Calculated properties

formula & system & method & remark & electron impact energy at maximum σ$_{ion}$ [eV] \\
\hline
gaseous GaBr3(py) & name: tribromo(pyridine)gallium & binary-encounter-Bethe (BEB) theory on G0W0 levels//ωB97X-D3(BJ) & not checked against measurements & 68 \\